DFT results

According to r2SCAN meta-GGA, Y₃Fe₄Ni₂Ge₆ (I4/mmm, #139) has a heat of formation of -0.55 eV/atom.
At the r2SCAN+rVV10 level, Fe₃NiPd₄Al₈ (Pm3̄m, #221) shows a maximum magnetic moment on an individual atom of 1.87 Bohr magnetons, a magnetisation μ0M of 0.07 T, an unsigned degree of spin polarisation at EF of 12 % and an energy by which FM order is favored over the best competing order of -71 meV per magnetic atom.
At the r2SCAN meta-GGA level, NiBeSi (P-62m) shows a magnetic moment of 0.00 μ_B/atom.
According to r2SCAN+rVV10, BiRu₂O₅ (P2₁, #4) has a heat of formation of -1.13 eV/atom.
According to r2SCAN disordered spins, MnInGaAlO₆ (P31m, #157) (transition: Curie) has a mean-field estimate of the Curie point from a disordered-spin calculation of 532 K.
According to r2SCAN+rVV10, ThTe₂ (P4/n, #85) has a volume per atom of 33.5 Å^3/atom.
At the r2SCAN meta-GGA level, Ru₃H (P6₃/mmc, #194) shows a heat of formation of 0.07 eV/atom.
At the r2SCAN meta-GGA level, AuAl₅Si₄ (Cmcm, #63) shows a density of 3.89 g/cm^3, an energy above the lowest-energy combination of other phases of 73 meV atom⁻¹, a cohesion energy of 4.08 eV/atom and a D(EF) of 0.20 per eV per atom.